Simulation summary

We ran HISS + transition-state theory with r2SCAN prefactors on O-vacancy defect in amorphous InGaZnO4 (N = 168 atoms, sample 1) (remark: a learned potential made the glass; not checked against measurements; the highest saddle's energy is only estimated) and found that its log10 D_eff [cm²/s] (T = 100 °C, E_F = CBM, trapping at q = 0) is -29.7, its log10 D_eff [cm²/s] (T = 200 °C, E_F = CBM, trapping at q = 0) is -23.6, its log10 D_eff [cm²/s] (T = 300 °C, E_F = CBM, trapping at q = 0) is -19.6 and its log10 D_eff [cm²/s] (T = 400 °C, E_F = CBM, trapping at q = 0) is -16.8.